1. ordered Na0.5Li0.5NbSe3 [No. 155], external pressure of 6 GPa: AM05 (remark: doubtful) mean density of states in a window of roughly ±0.2 eV centred on E_F 0.189 states/eV per atom
2. CoPbSO [No. 63]: RPBE mean density of states in a window of roughly ±0.2 eV centred on E_F 0.414 states/eV per atom, near-E_F spin polarization -94.53 %, largest local magnetic moment (spin contribution) 2.330 Bohr magnetons
3. intermetallic NaSn2 [No. 139], lattice fixed to that of NaIn2: DFT-PBEsol mean density of states in a window of roughly ±0.2 eV centred on E_F 0.500 states/eV per atom, average electron speed at the Fermi level 9.044 10⁵ m/s
4. RbLaIrO4 (rubidium lanthanum iridium oxide) [No. 107], +1% isotropic strain within the (100) plane: DFT-PBE mean density of states in a window of roughly ±0.2 eV centred on E_F 0.450 states/eV per atom, strain energy -1.347 meV/atom, average in-plane stress (tensile positive) 0.409 GPa